Computed values

1. h-BN (space group P6$_{3}$/mmc, no. 194), $\mathrm{C_{B}}$–$\mathrm{Va_{B}}$ pair, at the measured lattice, charge -1, spin 1/2, about Cs symmetry, nucleus: B with 3 N at 1.38 to 1.47 Å, 2.86 Å from the atom with the most spin: HSE06 (remark: in a test radical the isotropic part was over 25% off the all-electron value) isotropic ¹¹B hyperfine coupling a -8.80 MHz, axial ¹¹B hyperfine coupling b (A∥ = a + 2b) 3.24 MHz